Calculated properties

At the r²SCAN+rVV10 level, AgPb5Cl12 (C2/m) shows a hole effective density of states (Nv) at 300 K of 1e+21 per cm³ and a VB1–VB2 splitting in the spin channel of the VBM of 0.21 eV.
According to r²SCAN+U, monoclinic Co3Mn5O16 (Cm) has a hole effective density of states (Nv) at 300 K of 1.6e+20 per cm³, a VB1–VB2 splitting in the spin channel of the VBM of 0.16 eV and a separation of the valence-band edges of the two spin channels of 0.17 eV.
According to r²SCAN+U+rVV10, orthorhombic Na5TiCl8 (Cmmm) has a hole effective density of states (Nv) at 300 K of 4.2e+20 per cm³, a VB1–VB2 splitting in the spin channel of the VBM of 1.56 eV and a separation of the valence-band edges of the two spin channels of 1.61 eV.
At the r²SCAN+U level, lutetium nickelate perovskite (P21/c) shows a hole effective density of states (Nv) at 300 K of 4.3e+19 per cm³, a VB1–VB2 splitting in the spin channel of the VBM of 0.00 eV and a separation of the valence-band edges of the two spin channels of 0.68 eV.
According to r²SCAN+rVV10, triclinic C18H12CrN3O2 (P-1) has a hole effective density of states (Nv) at 300 K of 1.8e+20 per cm³, a VB1–VB2 splitting in the spin channel of the VBM of 0.02 eV and a separation of the valence-band edges of the two spin channels of 0.02 eV.
According to r²SCAN+U+rVV10, CsDyVBr6 (P312) has a hole effective density of states (Nv) at 300 K of 1.2e+21 per cm³, a VB1–VB2 splitting in the spin channel of the VBM of 0.00 eV and a separation of the valence-band edges of the two spin channels of 1.62 eV.
At the r²SCAN+U+rVV10 level, orthorhombic Rb2CrBrCl3 (Aea2) shows a hole effective density of states (Nv) at 300 K of 2.6e+20 per cm³, a VB1–VB2 splitting in the spin channel of the VBM of 0.13 eV and a separation of the valence-band edges of the two spin channels of 2.34 eV.
According to r2SCAN, monoclinic Na3Cr2SbS6 (C2/m) has a hole effective density of states (Nv) at 300 K of 3.3e+19 per cm³, a VB1–VB2 splitting in the spin channel of the VBM of 1.47 eV and a separation of the valence-band edges of the two spin channels of 0.58 eV.
At the r2SCAN level, cubic GdRhTe (F-43m) shows a hole effective density of states (Nv) at 300 K of 8.8e+18 per cm³, a VB1–VB2 splitting in the spin channel of the VBM of 0.00 eV and a separation of the valence-band edges of the two spin channels of 0.22 eV.
At the r²SCAN+U level, orthorhombic Ni2CoO2(BO3) (Pbam) shows a hole effective density of states (Nv) at 300 K of 3.4e+19 per cm³, a VB1–VB2 splitting in the spin channel of the VBM of 0.05 eV and a separation of the valence-band edges of the two spin channels of 0.43 eV.
At the r²SCAN+U+rVV10 level, trigonal CsLaNiBr6 (P312) shows a hole effective density of states (Nv) at 300 K of 5.5e+20 per cm³, a VB1–VB2 splitting in the spin channel of the VBM of 0.00 eV and a separation of the valence-band edges of the two spin channels of 0.14 eV.
At the r²SCAN+U level, Zn2WMoO6 (P21/c) shows a hole effective density of states (Nv) at 300 K of 1.5e+20 per cm³, a VB1–VB2 splitting in the spin channel of the VBM of 0.00 eV and a separation of the valence-band edges of the two spin channels of 2.02 eV.
At the r²SCAN+U level, triclinic Fe2NbV3(PO4)6 (P1) shows a hole effective density of states (Nv) at 300 K of 8.8e+20 per cm³, a VB1–VB2 splitting in the spin channel of the VBM of 0.07 eV and a separation of the valence-band edges of the two spin channels of 0.04 eV.
According to r²SCAN+U, rhombohedral Ba3Cr2O6 (R-3c) has a hole effective density of states (Nv) at 300 K of 1.4e+21 per cm³, a VB1–VB2 splitting in the spin channel of the VBM of 0.00 eV and a separation of the valence-band edges of the two spin channels of 0.02 eV.
According to r²SCAN+rVV10, monoclinic TlGa2PaCl8 (P2/m) has a hole effective density of states (Nv) at 300 K of 6.1e+20 per cm³ and an energy separation ΔE to the next valence band of 0.31 eV.
According to r²SCAN+rVV10, tetragonal Cs2TaI2Cl4 (I4/mmm) has a hole effective density of states (Nv) at 300 K of 2e+19 per cm³, a VB1–VB2 splitting in the spin channel of the VBM of 2.53 eV and a separation of the valence-band edges of the two spin channels of 2.10 eV.